Calculated properties

* NbZn2Ga (I4/mmm): DFT (r2SCAN) mass density 7.79 g/cm^3, cohesion energy 3.17 eV per atom, N(EF) 0.387 per eV per atom